gaseous MnH(CO)3, name: tricarbonylhydridomanganese by PBE0-D3(BJ)//ωB97X-D3(BJ) (remark: not checked against measurements) -> vertical detachment energy of the anion 2.07 eV
gaseous GaH2(NMe2)⁺, doublet, cation of: (dimethylamido)dihydridogallium by ωB97X-D3(BJ) -> centre-to-ligand Ga–H distance 1.535 angstrom, interatomic distance d(Ga-N) 2.008 angstrom, bond angle ∠(H–Ga–H) 144 °, H-Ga-N bond angle 108 °
second transition state for cleavage of the Si-N bond in the silicon nitride cluster model SiF₃-NHSiH₃ by aqueous NH₂O⁻, 3 further explicit waters, etchant at 1 mol/L, associative path; at this point: Si-O forms and Si-N breaks by B3LYP-D4/C-PCM -> length of the Si–N bond to the leaving group 1.732 angstrom, absolute value of the imaginary frequency 219 cm-1, internuclear distance of the nascent Si–O bond 2.184 angstrom, angle between the forming bond and the leaving-group bond 154 °
gaseous SiMe, name: methylsilicon by r²SCAN-D4//ωB97X-D3(BJ) (remark: not checked against measurements) -> first vertical ionization energy 7.27 eV, adiabatic IP 7.17 eV, vertical electron affinity (VEA) 0.92 eV, vertical detachment energy of the anion 1.06 eV
α-quartz SiO2 [P3221], Pt on Si's site by DD-RSH-CAM (remark: a further charge may be stable) -> minimum stable charge state -4 e
bond scission of adsorbed CH₃CO that gives CH₂CO* and H* on ruthenium (101̄5) by RPBE//rev-vdW-DF2 (remark: not checked against measurements) -> surface reaction energy ΔE, each adsorbate in its own cell 0.03 eV
a-HfO₂ slab with 6.7 surface OH per nm², reaction O-H* + BuCCH → O-(BuCCH·H)* (BuCCH = 1-hexyne), surface cell area 1.19 nm², p = 10 Pa by transition-state theory on ωB97M-V//r²SCAN+rVV10 (remark: r2SCAN+rVV10 missed its lab check on sticking probabilities; a lower path may exist; one patch of a glass that a learned potential made) -> log10(net TOF / s⁻¹) at 150 °C, without competing reactions -12.6, log10(net TOF / s⁻¹) at 250 °C, without competing reactions -10.6, log10(net TOF / s⁻¹) at 350 °C, without competing reactions -9.2, log10(net TOF / s⁻¹) at 450 °C, without competing reactions -8.2
nitrogen substituting for oxygen in amorphous InGaZnO₄, charge +1, as N bonded to an O, with O bonded to Ga at 1.98 Å, In at 2.07 Å, In at 2.37 Å, and N bonded to Zn at 2.08 Å, In at 2.12 Å, In at 2.17 Å, In at 2.61 Å by r2SCAN (remark: a learned potential made the glass; the holes would rather be in the valence band) -> R_O-N 1.621 angstrom, highest harmonic vibrational frequency of the defect atoms (host fixed) 668 cm-1, Bader charge q_Bader of that O -0.94 e, Bader charge q_Bader of that N -0.92 e
bare tungsten(110), reaction HfCl4 → HfCl3* + Cl* at a full inhibitor layer of thiophene (bound by thiophene → C4H4S*; 2.7 per nm²), surface cell area 1.48 nm², p = 10 Pa by transition-state theory on r²SCAN+rVV10 (remark: not checked against measurements; from a constrained structure, not a true saddle; the product can fall back, so it assumes a further step that takes 1 s; with estimated vibrations) -> log10(net TOF / s⁻¹) at 150 °C, without competing reactions -7.0, log10(net TOF / s⁻¹) at 250 °C, without competing reactions -8.3, log10(net TOF / s⁻¹) at 350 °C, without competing reactions -9.2
cubic gold (Au) [Fm3̄m], B interstitial, at the energy minimum of the migration path by PBEsol (remark: this method missed its lab check) -> elastic dipole P, with Pij = P δij (positive for expansion of the host) 10.5 eV
gas-phase dissociation In(allyl)3⁺ → In(allyl)2 + allyl⁺ by ωB97M-V//ωB97X-D3(BJ) (remark: not checked against measurements) -> E_diss at 0 K 2.91 eV
cubic yttrium sesquioxide [Ia3̄], Zn interstitial by HSE06 (remark: a lower state may be missing; the guest may have taken a host atom's site; a further charge may be stable; this method missed its lab check) -> minimum stable charge state -2 e